Calculated properties

Formula  Symmetry  System  Method  Result
(110)-oriented cubic aluminium antimonide surface  -  8.8-Å-thick slab  PBE  mean NN distance 2.677 Å; film thickness t from the outermost nuclear positions 7.173 Å; shortest interatomic contact 2.666 Å
monoclinic PtCu6  C2/m  -  PET-OMAD-S (machine-learned potential)  isotropic shear modulus μ (Hill approximation) 48.63 GPa; E_VRH 132.8 GPa; νH 0.366; longitudinal wave velocity of the polycrystalline aggregate 4.480 km s⁻¹; transverse wave speed cT in a polycrystalline solid 2.062 km s⁻¹; Debye temperature from elastic constants 302.5 K
(010)-oriented monoclinic KYC4 surface  C2/m  3.9-Å-thick slab  PBE  theoretical band gap Eg 3.1 eV
(100)-oriented tetragonal Zr2CN surface  P4/nmm  4.9-Å-thick slab  PBEsol  electron work function 3.2 eV